TPSS gives a neutral H interstitial in BiSb3SeTe5 (Cm) (30-atom cell, from the pure elements) (remark: doubtful: it includes the strain energy of another functional's geometry) a formation energy E_f of 1.30 eV.
DFT (PBE) predicts that a slab model of the (11-20) surface of TaN (about 7 Å thick) has a vacuum work function of 4.43 eV.
optB86b-vdW predicts that WSSe (R3m) has an average electron effective mass of 0.49 m0.
DFT (PBEsol) predicts that an ultrathin sheet of ZnIn2S4 (remark: doubtful) has a vacuum work function of 6.58 eV.
DFT (PBEsol) predicts that Ga replacing Mg (GaMg) in MgLu2S4 (I4_1/amd) (1 in 4) (remark: doubtful) has a total spin magnetic moment of the cell of 0.087 μB and a maximum local spin moment of 0.020 μB.
DFT (PBEsol) predicts that a neutral vacancy on the Ga sublattice (VGa) in Ru3Ga (P6_3/mmc) (24-atom cell, Ga-rich) has a formation energy E_f of 2.62 eV.
MACE-MPA-0 (machine-learned potential) gives In replacing Sn (InSn) (site 2 of 2) in ordered Sn0.75Ge0.25O2 (Cmmm) (1 in 6) a substitution energy E_sub of 1.36 eV.
r2SCAN meta-GGA gives ThGa (Pnma) a density of states within about 0.4 eV of the Fermi energy of 0.818 states/eV per atom.
SevenNet-l3i5 (machine-learned potential) gives ordered SnSe1.5S0.5 (R-3m) a shear sound speed (polycrystalline) of 1.676 km/s and a Debye temperature from elastic constants of 184.3 K.
DFT-LDA predicts that an ultrathin sheet of ordered In0.75Ga0.25S (remark: doubtful) has an electron affinity of 4.74 eV.
DFT (PBE) gives the (11-20) surface of In2AlPAs2 (P3m1) (4.2 Å film) an E_vac − E_VBM of 5.39 eV.
DFT (PBE) predicts that PtPdSi2(100) (Pmn2_1) (3.6 Å film) has a vacuum work function of 4.93 eV.